Computed values

* wurtzite aluminum nitride, under uniaxial strain of +1.6% in the [11-20] direction: HSE06@PBE calculated min. direct gap 5.414 eV [experiment: unstrained AlN (wurtzite, P63mc): band gap 5.9 eV (300 K)]
* rhombohedral H2GeMoO6 (R-3, No. 148): HSE06 calculated band gap 2.6 eV
* monoclinic ordered Sn0.125Ge0.875Se (Cm, No. 8), biaxially strained by +1.6% in the (001) plane: rVV10 (remark: doubtful) electron effective mass 0.31 mₑ
* fcc titanium: CHGNet 0.3.0 (machine-learned potential) relative energy E_rel (reference: P6/mmm structure) -32.59 meV per atom